Computed values

[r2SCAN] orthorhombic Zn₄SrBa (Immm): elastic stiffness constant C11 = 59.0 GPa, elastic stiffness constant C12 = 32.1 GPa, elastic stiffness constant C13 = 26.1 GPa, elastic stiffness constant C22 = 61.0 GPa, elastic stiffness constant C23 = 25.2 GPa, elastic stiffness constant C33 = 40.2 GPa
[r²SCAN+U] orthorhombic MoScO₄ (Pbcn): elastic stiffness constant C44 = 85.3 GPa, elastic stiffness constant C55 = 103 GPa, elastic stiffness constant C66 = 123 GPa